Calculated properties

[r²SCAN] CuAuSe3 (space group Pnma): NN Cu–Se separation = 2.37 Å, NN Au–Se separation = 2.49 Å
[r2SCAN+U] monoclinic Bi5Fe2O12 (space group No. 12): electron effective mass m* = 4.10 m0
[r²SCAN] LaRhCuGa2 (space group P4/nmm): ε2 at 0.5 eV excluding the intraband (Drude) term = 74, ε2 at 0.75 eV excluding the intraband (Drude) term = 51, ε2 at 1 eV excluding the intraband (Drude) term = 38, ε2 at 1.25 eV excluding the intraband (Drude) term = 27, ε2 at 1.5 eV excluding the intraband (Drude) term = 19, ε2 at 2 eV excluding the intraband (Drude) term = 14
[r2SCAN+rVV10] triclinic C13H14ClN3O3 (space group No. 2): electron effective mass mn* (density of states) = 15 m0, effective DOS Nc (T = 300 K) = 1.4e+21 cm⁻³, gap to the next-higher conduction band = 0.00 eV, mh = 31 m0, density of states effective mass of holes = 15 m0, Nv at 300 K = 1.4e+21 cm⁻³
[r2SCAN+U] MnScIrO6 (space group P-31c): plasma frequency = 1.75 eV, RMS Fermi velocity = 2.29 ×10⁵ m/s, λ × ρ0 = 42.8 ×10⁻¹⁶ Ω m², lowest plasma frequency ωp = 1.66 eV, ħω_p (max) = 1.91 eV, ρλ product along the best axis = 37.0 ×10⁻¹⁶ Ω m²
[r²SCAN] alpha-EuB3O6: O 2p electron count per atom (filled states) = 4.9, VBM-referenced center of mass of the occupied O 2p partial DOS = -3.50 eV
[r²SCAN] monoclinic ScHfCu (space group No. 12): atomic volume = 19 A^3/atom
[r²SCAN] tetragonal La2AgGa4Al3 (space group No. 115): Ga 4s electron count per atom (filled states) = 1.1, Ga 4s-band center vs. EF (occupied states) = -7.02 eV, Ga 4p electron count per atom (filled states) = 2.3, Ga 4p-band center vs. EF (occupied states) = -3.22 eV, Al 3p electron count per atom (filled states) = 2.0, Al 3p-band center vs. EF (occupied states) = -3.80 eV
[r²SCAN] orthorhombic MoCr2Ir5 (space group No. 42): C11 = 586 GPa, C12 = 147 GPa, C13 = 166 GPa, C22 = 550 GPa, C23 = 172 GPa, C33 = 543 GPa
[r²SCAN] orthorhombic TiCuSi (space group No. 62): NN Cu–Si separation = 2.32 Å, NN Ti–Si separation = 2.62 Å
[r²SCAN] cubic MgHfIr2 (space group No. 225): formation enthalpy = -0.9 eV atom⁻¹
[r2SCAN+rVV10] trigonal SrCu2Te2 (space group No. 164): theoretical direct-gap volume deformation potential aV = -1.45 eV, incompressibility K = 55.8 GPa